Computed values

compound	symmetry	system	theory	remark	result	lab value
hafnium dioxide	Pca2_1, no. 29	under uniaxial strain of -0.75% in the [001] direction	HSE06+BSE	-	binding energy of the lowest zero-momentum exciton 0.586 eV; energy of the lowest optically active exciton 5.781 eV; refractive index n at 589 nm with electron-hole interaction 2.246	unstrained HfO2 (phase not stated): refractive index = 1.95 (infrared)
C2H5N3O3	Cc, no. 9	under 3 GPa	HSE06+BSE	-	binding energy of the lowest zero-momentum exciton 2.087 eV; energy of the lowest optically active exciton 3.708 eV	-
scheelite-type lanthanum orthoarsenate	-	-	HSE06+BSE	doubtful	binding energy of the lowest zero-momentum exciton 0.737 eV; energy of the lowest optically active exciton 5.617 eV; refractive index n at 589 nm with electron-hole interaction 1.952	-
C3H6O	P2_1/c, no. 14	under 6 GPa	HSE06+BSE	-	binding energy of the lowest zero-momentum exciton 2.424 eV; energy of the lowest optically active exciton 4.168 eV; refractive index n at 589 nm with electron-hole interaction 1.816	-